Calculated properties

r2SCAN on HSE06 geometries predicts that Li on the Zn site complexed with F on the O site in IGZO (P2/m) (Ga and Zn ordered in rows, charge +2, spin 1, on the O site with 3 In and 1 Zn at a mean 2.12 Å, about C1 symmetry, nucleus: In with 6 O at 2.14 to 2.23 Å, 4.56 Å from the atom with the most spin) has an indium-115 quadrupole coupling constant eQV_zz/h of 151 MHz and a Voronoi spin population of the atom of -0.001 electrons.